Computed values

According to PBEsol, In2AlN3 (Immm) has a bulk modulus K of 199 GPa.
At the PET-OMAD-S (machine-learned potential) level, CuAlSiSe4 (Ama2) shows a bulk modulus K of 40 GPa.
According to PET-OMat-S (machine-learned potential), cubic YSn3 has a bulk modulus K of 56 GPa.
According to GFN1-xTB (tight binding), B3N2As (Cm) has a bulk modulus K of 162 GPa.
At the PET-OMat-S (machine-learned potential) level, zinc tin arsenide (I-42d) (on the lattice of ZnGeAs2) shows a bulk modulus K of 87 GPa.
At the PET-OMat-S (machine-learned potential) level, GaAl5P5N (Cm) shows a bulk modulus K of 87 GPa.
According to GFN1-xTB (tight binding), TaSi3Ge4 (P-43m) has a bulk modulus K of 78 GPa.
According to EAM (force field), Pt4Pd (R-3m) has a bulk modulus K of 275 GPa.
According to PET-OMat-S (machine-learned potential), TaCrN2 (P3m1) has a bulk modulus K of 203 GPa.
According to PBEsol, titanium dibromide (Fm-3m) has a bulk modulus K of 55 GPa.
At the MACE-MPA-0 (machine-learned potential) level, cesium silver bismuth chloride (P4/mmm) shows a bulk modulus K of 16 GPa.
At the PBEsol level, Ge11Si (Cm) shows a bulk modulus K of 71 GPa.